{"formula": "Bi2SrO4", "sg": "I4_1", "xc": "r²SCAN with spin–orbit coupling", "valence-band spin splitting [meV]": 16, "SOC-induced conduction-band spin splitting [meV]": 98, "spin-splitting parameter α of the conduction band [eV Å]": 0.33}
{"formula": "Rb2ZrI6O18", "sg": "R-3", "xc": "r²SCAN with spin–orbit coupling", "valence-band spin splitting [meV]": 0.00, "α (VB spin splitting) [eV Å]": 0.00, "SOC-induced conduction-band spin splitting [meV]": 0.00, "spin-splitting parameter α of the conduction band [eV Å]": 0.00}
{"formula": "AlBaH5", "sg": "Pna2_1", "xc": "r²SCAN with spin–orbit coupling", "valence-band spin splitting [meV]": 0.00, "SOC-induced conduction-band spin splitting [meV]": 3}
{"formula": "PaS2Cl", "sg": "Cmcm", "xc": "r²SCAN with spin–orbit coupling", "valence-band spin splitting [meV]": 0.00, "α (VB spin splitting) [eV Å]": 0.00, "SOC-induced conduction-band spin splitting [meV]": 0.00, "spin-splitting parameter α of the conduction band [eV Å]": 0.00}
{"formula": "barium tin oxide", "sg": "Pnma", "xc": "r²SCAN with spin–orbit coupling", "valence-band spin splitting [meV]": 0.00, "α (VB spin splitting) [eV Å]": 0.00, "SOC-induced conduction-band spin splitting [meV]": 0.00, "spin-splitting parameter α of the conduction band [eV Å]": 0.00}
{"formula": "PbGeTe2", "sg": "R-3m", "xc": "r²SCAN with spin–orbit coupling", "valence-band spin splitting [meV]": 0.00, "α (VB spin splitting) [eV Å]": 0.00, "SOC-induced conduction-band spin splitting [meV]": 0.00, "spin-splitting parameter α of the conduction band [eV Å]": 0.00}
{"formula": "C21H16O3", "sg": "P21", "xc": "r²SCAN with spin–orbit coupling", "valence-band spin splitting [meV]": 0.00, "SOC-induced conduction-band spin splitting [meV]": 0.00}
{"formula": "TiCu2Se3", "sg": "C2/m", "xc": "r²SCAN with spin–orbit coupling", "valence-band spin splitting [meV]": 0.00, "α (VB spin splitting) [eV Å]": 0.00, "SOC-induced conduction-band spin splitting [meV]": 0.00, "spin-splitting parameter α of the conduction band [eV Å]": 0.00}